Simulation summary

compound, symmetry, case, method, result
Cr(SO4)F, C2/c, at 600 K, r2SCAN+U, ω at 50% κph accumulation 79 1/cm; ω at 90% κph accumulation 385 1/cm
pyrite-type Bi2Pt, -, free holes, HSE06 + SOC, Seebeck coefficient at 300 K and a carrier concentration of 1e+18 cm⁻³ 7 μV K⁻¹; Seebeck coefficient at 300 K and a carrier concentration of 1e+19 cm⁻³ 8 μV K⁻¹; Seebeck coefficient at 300 K and a carrier concentration of 1e+20 cm⁻³ 10 μV K⁻¹; Seebeck coefficient at 300 K and a carrier concentration of 1e+21 cm⁻³ 23 μV K⁻¹